First-principles data

- interstitial N2 in amorphous In-Zn-O (In:Zn = 5:1), cavity-adjacent position occupied in the 0 charge state by molecular N2, with a 2.53 Å In–N bond and the second N uncoordinated by metal, εF at the CBM, chemical potential taken from N2 gas: HSE06 (relaxed in HSE06) (remark: a learned potential made the glass; not checked against measurements; without dispersion; one site in one model) formation energy (charge 0) 1.24 eV
- PF2 adsorbed on Ru(0001): optB88-vdW//rev-vdW-DF2 (remark: the same calculation in rev-vdW-DF2 missed its lab check) formation energy (against HF(g), PH3(g) and H2(g)) -2.89 eV
- CH2CHCHC adsorbed on Si-terminated hexagonal MoSi2(10-11): r2SCAN+rVV10//rev-vdW-DF2 (remark: the same calculation in rev-vdW-DF2 missed its lab check) formation energy (against CH4(g) and H2(g)) 4.46 eV
- adsorbed Al(N(CH3)2) fragment on the mixed Al–Co-terminated (110) facet of CoAl: RPBE//rev-vdW-DF2 (remark: the same calculation in rev-vdW-DF2 missed its lab check) formation energy (against Al(s), CH4(g), NH3(g) and H2(g)) 0.81 eV
- CH3CC/Ni(111): RPBE//rev-vdW-DF2 (remark: the same calculation in rev-vdW-DF2 missed its lab check) formation energy (against CH4(g) and H2(g)) 3.98 eV
- cyclo[CH2CH2CH2CH2CH2CH] surface species on molybdenum (321): r2SCAN+rVV10//rev-vdW-DF2 (remark: the same calculation in rev-vdW-DF2 missed its lab check) formation energy (against CH4(g) and H2(g)) 3.47 eV
- F on O's site in amorphous In-Zn oxide (In:Zn = 1:5), at an O site originally bonded to Zn at 1.96 Å, Zn at 1.99 Å, Zn at 2.01 Å, Zn at 2.09 Å, Fermi level at the conduction band minimum, against ½F2 and ½O2: HSE06 (remark: a learned potential made the glass; not checked against measurements; one site in one model; includes a lasting rearrangement of the glass) formation energy (charge -1) 0.92 eV
- SiFI2 on Si-terminated NbSi2(10-12): optB88-vdW//rev-vdW-DF2 (remark: the same calculation in rev-vdW-DF2 missed its lab check; some starts fell apart, so it may be short-lived) formation energy (against HF(g), SiH4(g), HI(g) and H2(g)) -3.92 eV